DFT results

We ran r²SCAN+rVV10 on SrMg2Sb2(0001) on top of SrHfO3(010) and found that its work of separation is 1.29 J m⁻², its closest atomic contact across the interface is 2.05 Å and its interfacial dipole shift is 1.40 eV. When Pm-3m VIr3(111) on I4/mmm TaNi2(110), fit 2 is calculated with r²SCAN+rVV10, the work of separation is 5.43 J m⁻², the closest atomic contact across the interface is 2.61 Å and the CPD is 0.655 eV. We ran r²SCAN+rVV10 on F-43m CuBr(110) on Fm-3m Ar(100), fit 2 and found that its work of separation is 0.0882 J m⁻², its closest atomic contact across the interface is 3.60 Å and its interfacial dipole shift is 0.0564 eV. We ran r²SCAN+rVV10 on RbSmSe2(10-11) on top of BaCO3(001) and found that its work of separation is 0.434 J m⁻², its closest atomic contact across the interface is 2.62 Å and its interfacial dipole shift is 0.196 eV. We ran r²SCAN+rVV10 on PtSn(10-10) on top of SnO(001) (remark: this method failed a lab check: work of separation) and found that its work of separation is 0.465 J m⁻². We ran r²SCAN+rVV10 on P-3m1 PtS2(0001) on R-3m RbErO2(0001) and found that its work of separation is 0.428 J m⁻², its closest atomic contact across the interface is 3.51 Å and its interfacial dipole shift is 3.54 eV. We ran r²SCAN+rVV10 on Im-3m Na(111) on R-3m CaGa2As2(10-14), fit 2 (remark: this method failed a lab check: work of separation) and found that its work of separation is 0.674 J m⁻². We ran r²SCAN+rVV10 on Mn5Ge3(0001) on top of t-HfO2(101) (remark: this method failed a lab check: work of separation) and found that its work of separation is 1.20 J m⁻². We ran r²SCAN+rVV10 on MgAu(110) on top of TiRe(110) and found that its work of separation is 3.49 J m⁻², its closest atomic contact across the interface is 2.79 Å and its CPD is -0.578 eV. When Fm-3m MgSe(100) on Fm-3m NaH(100) is calculated with r²SCAN+rVV10, the work of separation is 0.329 J m⁻², the closest atomic contact across the interface is 1.96 Å and the interfacial dipole shift is 0.978 eV. We ran r²SCAN+rVV10 on Fm-3m ZrO2(110) on Immm K2PtS2(001) and found that its work of separation is 0.705 J m⁻², its closest atomic contact across the interface is 2.46 Å and its interfacial dipole shift is 2.20 eV. When P-3m1 Sc2C(01-11) on P63/mmc MnTe(10-10) is calculated with r²SCAN+rVV10 (remark: this method failed a lab check: work of separation), the work of separation is 1.34 J m⁻². When Gd3NbO7(100) on top of Si(110), coincidence cell 2 is calculated with r²SCAN+rVV10, the work of separation is 1.66 J m⁻², the closest atomic contact across the interface is 1.65 Å and the interfacial dipole shift is -3.18 eV. When RbTbSe2(0001) on top of ZrS2(0001) is calculated with r²SCAN+rVV10, the work of separation is 0.397 J m⁻², the closest atomic contact across the interface is 3.23 Å and the interfacial dipole shift is -3.54 eV. We ran r²SCAN+rVV10 on CuAu(101)/LaAlO3(10−10) (rhombohedral perovskite type) (remark: this method failed a lab check: a work of adhesion's change between two substrates) and found that its work of separation is 0.810 J m⁻², its W_adh (upper limit 2 × metal surface energy) is 0.812 J m⁻² and its contact angle θ is 115 deg. We ran r²SCAN+rVV10 on BeSe(110) on top of tetragonal BaTiO3(100), coincidence cell 2 and found that its work of separation is 0.664 J m⁻², its closest atomic contact across the interface is 1.52 Å and its interfacial dipole shift is 0.952 eV. When Cu(100) on top of LuNbO4(010) is calculated with r²SCAN+rVV10 (remark: this method failed a lab check: work of separation), the work of separation is 0.833 J m⁻². When ThTe(110) on top of InN(10-10) is calculated with r²SCAN+rVV10 (remark: this method failed a lab check: work of separation), the work of separation is 2.25 J m⁻². We ran r²SCAN+rVV10 on SmSF(001) on top of LaSF(001) and found that its work of separation is 1.68 J m⁻², its closest atomic contact across the interface is 2.83 Å and its interfacial dipole shift is 0.388 eV. We ran r²SCAN+rVV10 on In(001) on top of Pd2B(010) and found that its work of separation is 2.06 J m⁻², its closest atomic contact across the interface is 2.62 Å and its CPD is -0.460 eV. We ran r²SCAN+rVV10 on Fm-3m Ni(111) on R-3m KTbS2(0001) (remark: this method failed a lab check: work of separation) and found that its work of separation is 0.415 J m⁻². We ran r²SCAN+rVV10 on Pt(111) on top of NiBr2(0001) (remark: this method failed a lab check: work of separation) and found that its work of separation is 0.544 J m⁻². We ran r²SCAN+rVV10 on Pnma ZrPtGe(101) on P-3m1 PdTe2(0001) and found that its work of separation is 1.69 J m⁻², its closest atomic contact across the interface is 2.69 Å and its CPD is -1.10 eV. We ran r²SCAN+rVV10 on hexagonal MoTe2(0001) on top of GdVO4(100) and found that its work of separation is 0.391 J m⁻², its closest atomic contact across the interface is 3.10 Å and its interfacial dipole shift is -0.129 eV. We ran r²SCAN+rVV10 on MgB4(001) on top of As2S3(010) and found that its work of separation is 1.86 J m⁻², its closest atomic contact across the interface is 1.90 Å and its interfacial dipole shift is -0.973 eV. We ran r²SCAN+rVV10 on CdP2(010) on top of ZrSe2(0001) and found that its work of separation is 0.356 J m⁻², its closest atomic contact across the interface is 2.71 Å and its interfacial dipole shift is -1.19 eV. When TiPtGe(110) on top of CuGaS2(110) is calculated with r²SCAN+rVV10, the work of separation is 1.77 J m⁻², the closest atomic contact across the interface is 2.38 Å and the interfacial dipole shift is -0.735 eV. We ran r²SCAN+rVV10 on CuGaTe2(110) on top of FeSi(110) and found that its work of separation is 1.85 J m⁻², its closest atomic contact across the interface is 2.38 Å and its interfacial dipole shift is -0.883 eV. When ZnIn2Se4(100) on top of Ba2ZnN2(001) is calculated with r²SCAN+rVV10, the work of separation is 1.14 J m⁻², the closest atomic contact across the interface is 3.30 Å and the interfacial dipole shift is 3.43 eV. We ran r²SCAN+rVV10 on GaP(100) on top of PdSe(001) and found that its work of separation is 1.70 J m⁻², its closest atomic contact across the interface is 2.24 Å and its interfacial dipole shift is -0.595 eV. We ran r²SCAN+rVV10 on PtTe(0001) on top of Na2Se(111) (remark: this method failed a lab check: work of separation) and found that its work of separation is 0.306 J m⁻². When KCl(100) on top of CaMg2As2(0001) is calculated with r²SCAN+rVV10, the work of separation is 0.292 J m⁻², the closest atomic contact across the interface is 2.71 Å and the interfacial dipole shift is -1.37 eV.